DFT results

amorphous InGaZnO4, Zn atom (with a share of the trapped electrons; neighbours O at 1.91 and 1.93 Å; nearest metal In at 2.62 Å; 4.95 Å from the defect) at interstitial H (charge -1; as a hydroxyl; nearest metals In at 2.6 Å, Zn at 2.6 Å, Ga at 2.7 Å, Ga at 2.8 Å and In at 3.0 Å) by LAK on r2SCAN geometries (remark: such values missed their lab check; a learned potential made the glass; metals trap two of the electrons, and in HSE06 such forms are almost never as stable as charge +1; includes a lasting rearrangement of the glass) → ⁶⁷Zn quadrupole coupling C_Q (eQV_zz/h) 41.6 MHz, asymmetry parameter η of the electric field gradient tensor 0.15